Sn2Si [I41/amd, tetragonal] by PBEsol -> density of states within about 0.4 eV of the Fermi level 0.430 states/eV per atom, shear modulus (Hill average) 36.02 GPa, Young's modulus (Hill average) 91.43 GPa, elastic constant C11 122.0 GPa, elastic constant C12 40.40 GPa, elastic constant C13 41.76 GPa
Nb3Au5 [Im-3m, cubic] by LDA -> density of states within about 0.4 eV of the Fermi level 1.175 states/eV per atom
Ta [Im-3m] by r²SCAN -> density of states within about 0.4 eV of the Fermi level 1.252 states/eV per atom
ScTi3Ru4 [Im-3m, cubic] by PBEsol -> density of states within about 0.4 eV of the Fermi level 0.332 states/eV per atom, shear modulus (Hill average) 105.3 GPa, Young's modulus (Hill average) 271.5 GPa, highest zone-centre vibration of the computed cell 319.0 cm⁻¹, Poisson's ratio (Hill average) 0.289, longitudinal speed of sound in a polycrystal 6.473 km/s
ScAl2Rh [P4/mmm, tetragonal] by PBEsol -> density of states within about 0.4 eV of the Fermi level 0.586 states/eV per atom, highest zone-centre vibration of the computed cell 405.8 cm⁻¹
palladium [Fm-3m, cubic] by PBE (remark: doubtful) -> density of states within about 0.4 eV of the Fermi level 1.615 states/eV per atom
YMg [R-3m] by LAK -> density of states within about 0.4 eV of the Fermi level 0.902 states/eV per atom
AlCu [P4/mmm, tetragonal] by PBEsol -> density of states within about 0.4 eV of the Fermi level 0.308 states/eV per atom, highest zone-centre vibration of the computed cell 333.2 cm⁻¹
pyrite-type rhodium disulfide by SCAN -> density of states within about 0.4 eV of the Fermi level 0.703 states/eV per atom
HfTi3 [Pm-3m] by LAK -> density of states within about 0.4 eV of the Fermi level 1.466 states/eV per atom, energy of mixing from Hf and Ti in the Fm-3m structure 26.19 meV/atom
B2 nickel monoaluminide by PBEsol -> density of states within about 0.4 eV of the Fermi level 0.423 states/eV per atom
sodium [Im-3m, cubic], initially I-43d by PBEsol -> density of states within about 0.4 eV of the Fermi level 0.456 states/eV per atom, energy relative to the bcc structure -0.01 meV/atom
Ag [Fm-3m] by LDA -> density of states within about 0.4 eV of the Fermi level 0.287 states/eV per atom
ZrTiC2 [P4/mmm] by LDA -> density of states within about 0.4 eV of the Fermi level 0.165 states/eV per atom, energy of mixing from ZrC and TiC in the Fm-3m structure 104.9 meV/atom
Pd3Rh [Pm-3m, cubic] by PBE -> density of states within about 0.4 eV of the Fermi level 1.766 states/eV per atom, energy of mixing from Pd and Rh in the Fm-3m structure 79.00 meV/atom
LaNbSe4 [C2/c, monoclinic] by PBEsol -> density of states within about 0.4 eV of the Fermi level 0.166 states/eV per atom
Pt6ZnSn [Fm-3m, cubic] by LDA -> density of states within about 0.4 eV of the Fermi level 0.591 states/eV per atom
aurostibite (gold diantimonide), at 8 gigapascals by r²SCAN -> density of states within about 0.4 eV of the Fermi level 0.364 states/eV per atom
face-centered cubic cadmium by LDA (remark: doubtful) -> density of states within about 0.4 eV of the Fermi level 0.366 states/eV per atom
CoIr2Al3 [P-3m1] by LDA (remark: doubtful) -> density of states within about 0.4 eV of the Fermi level 0.330 states/eV per atom
Li3La [Pm-3m, cubic] by AM05 -> density of states within about 0.4 eV of the Fermi level 1.363 states/eV per atom, highest zone-centre vibration of the computed cell 278.3 cm⁻¹
α-bismuth by WC (remark: doubtful) -> density of states within about 0.4 eV of the Fermi level 0.194 states/eV per atom
AlB2-type hafnium diboride by PBEsol -> density of states within about 0.4 eV of the Fermi level 0.089 states/eV per atom, shear modulus (Hill average) 257.9 GPa, Young's modulus (Hill average) 584.7 GPa, elastic constant C11 630.0 GPa, elastic constant C12 65.26 GPa, elastic constant C13 133.4 GPa [observed: shear modulus = 228 GPa, Young's modulus = 500 GPa (AlB2 type)]
TiSi2 [I4/mcm] by PBE -> density of states within about 0.4 eV of the Fermi level 0.892 states/eV per atom